First-principles data

Calculations on oxygen vacancy with 2 incorporated fluorine atoms near the interface of amorphous HfO2 on amorphous SiO2 (a-HfO2 side of interface 1, d = 2.7 Å) with DFT-r2SCAN (remark: one site in one model; includes a wider rearrangement of the stack; a lower structure may be missing; not checked against measurements) yield a reaction energy for defect passivation using F2 molecules as source or sink of atoms, Fermi level at the middle of the amorphous HfO2 band gap (exothermic negative) of -8.56 eV and a ΔE_rxn for passivation from 2 HF releasing H2 (exothermic negative), at mid-gap E_F of amorphous HfO2 of -2.93 eV.
With HISS, we obtain for an O vacancy with added F near the interface of Hf0.5Zr0.5O2/SiO2 on Si(001) (depth 0.1 Å in the amorphous Hf0.5Zr0.5O2, from interface 2 (the first interface between SiO2 and Hf0.5Zr0.5O2)) (remark: one site in one model; the defect moves or rebonds away from this site; includes a wider rearrangement of the stack; a lower state of another sort isn't counted; a lower structure may be missing; not checked against measurements) a ΔE_rxn for passivation (ref. molecular F2, E_F at Si midgap, neg. = exothermic) of -4.89 eV and an E(products) − E(reactants) for passivation by HF yielding 1/2 H2, with ε_F at silicon midgap of -1.85 eV.